With our DFT code (r²SCAN), we obtain for CuAlO2 doped to 10^20.3 cm⁻³ with magnesium, grown at 910 °C in 10^0 bar of hydrogen with anion and copper shares of 0.7 and 1 respectively, and subsequently annealed at 600 °C (remark: hydrogen from H2 or its compound with the anion, whichever gives it the lower chemical potential) a log10 of the hole concentration in cm⁻³ of 18.88, a log₁₀(compensating charge density/cm⁻³) of 12.55 and a supersaturation of the dopant of -0.669 eV.
With r²SCAN+rVV10, we obtain for LaRuGe3 (I4mm) a magnetic moment of 0.0 μB per atom.
With VASP (PBEsol with hybrid band edges), we obtain for GaAs, doped with 10^17.35 cm⁻³ Mg, grown at 720 °C with anion share 0.9 and 10^−1 bar of hydrogen, annealed at 550 °C a log10 of the hole concentration in cm⁻³ of 17.30, a log₁₀(compensating charge density/cm⁻³) of 15.97 and a supersaturation of the dopant of -0.493 eV.
With r²SCAN, we obtain for an interstitial H atom in rhombohedral TiWAlB6 (#160) an Eb of one added H atom of -2.28 eV, a relaxation volume of one H interstitial of 4.5 Å^3 and a H-induced change in net cell magnetic moment (one atom added) of 0.00 Bohr magnetons.
Calculations on TiN/HfO2 (1.8 nm)/SiO2 (0.75 nm) with 1 Al and 1 Y in the cap plane with PBEsol interface lineup with HSE06 oxide band edges yield an effective work function (EWF) of 4.03 eV.
Calculations on TaO(AsO4) (Pca21) with r²SCAN yield an ε∞ (r2SCAN) of 3.62.
With r²SCAN, we obtain for rhombohedral Er5Pt4 (10-17) (#166) an E_surf of 1.1 J/m2.
With VASP (PBEsol with hybrid band edges), we obtain for a crystal of WSe2 grown at anion share 0.3 and a temperature of 1100 °C, with tantalum doping of 10^19.7 per cm³ (remark: an upper limit) a log₁₀(compensating charge density/cm⁻³) of 12.
Calculations on monoclinic In3SnBr5 (0 0 1) (#11) with r²SCAN+rVV10 yield an ionization potential (IP) of 5.8 eV.
Calculations on monoclinic gallium antimonate (#13) with HSE yield a computed band gap of 3.3 eV.
Calculations on tetragonal Y5Pd2Pb (#140) with r²SCAN yield a magnetic moment of 0.0 μB per atom.
Calculations on trigonal Cs2MgBeCl6 (#164) with r²SCAN yield a computed minimum direct energy gap of 5.96 eV.